Calculated properties

[PBEsol] Ti2Te in I4/mmm: (ρλ)_ab = 12.47 10⁻¹⁶ Ω m², c-axis resistivity scaling figure of merit (ρ0λ) = 9.943 10⁻¹⁶ Ω m²